DFT results

| formula | symmetry | case | method | remark | isotropic ⁸⁹Y hyperfine coupling a [MHz] | axial ⁸⁹Y hyperfine coupling b (A∥ = a + 2b) [MHz] |
|---|---|---|---|---|---|---|
| corundum (Al₂O₃) | - | Ga–Y complex (Ga_Al–Y_Al), charge +1, spin 1/2, about C1 symmetry, nucleus: Y with 8 O at 2.07 to 3.07 Å, part of the defect, 4.24 Å from the atom with the most spin | DD-PBE0 on HSE06 geometries | the isotropic part lacks core polarization | -5.34 | -1.69 |
| C-type Y₂O₃ | - | Ge–O complex (Ge_Y–Oᵢ), charge +2, spin 1/2, on the Y site with 6 O at a mean 2.28 Å, about C1 symmetry, nucleus: Y with 7 O at 2.23 to 2.54 Å, 2.26 Å from the atom with the most spin | HSE06 | the isotropic part lacks core polarization | 5.71 | 0.21 |
| monoclinic HfO₂ | - | Sn–Y complex (Sn_Hf–Y_Hf), charge 0, spin 1/2, about C1 symmetry, nucleus: Y with 7 O at 2.15 to 2.39 Å, part of the defect, 4.5 Å from the atom with the most spin | HSE06 | the isotropic part lacks core polarization | -10.8 | -2.60 |
| wurtzite AlN | P63mc | Hf on Al's site next to Y on Al's site, charge 0, spin 1/2, about C1 symmetry, nucleus: Y with 5 N at 2.16 to 2.99 Å, part of the defect, 3.1 Å from the atom with the most spin | DD-PBE0 on HSE06 geometries | hardly checked against measurements for such a metal; the isotropic part lacks core polarization | -25.0 | -11.1 |
| ordered Hf₀.₅Zr₀.₅O₂ | No. 7 | Sr–Y complex (Sr_Hf–Y_Hf), polar orthorhombic phase, Hf and Zr in alternate (001) planes, charge 0, spin 1/2, about C1 symmetry, nucleus: Y with 8 O at 2.11 to 2.53 Å, part of the defect, 4.35 Å from the atom with the most spin | r2SCAN on HSE06 geometries | a lower, rearranged state exists; the isotropic part lacks core polarization | -0.34 | -0.42 |